First-principles data

crystal & system & method & remark & piezoelectric constant d33,f of a clamped film (along its normal) [pm/V] \\
\hline
wz-GaN:Ca,Zr with 16.7% Ca and 16.7% Zr as percentages of all cation sites & (0001) thin film under 0% biaxial strain, one quasirandom Ga$_{32}$Ca$_8$Zr$_8$N$_{48}$ supercell, monodomain state & DFT (r2SCAN) & the same calculation in r2SCAN+rVV10 missed its lab check & 6.38 \\